r²SCAN+rVV10 run on MgNbI6 (F222) finished: net magnetization = 0.0 Bohr magnetons per atom
r2SCAN run on Lu-Co-Ru-Sn compound LuCoRuSn (F-43m, No. 216) finished: net magnetization = 0.0 Bohr magnetons per atom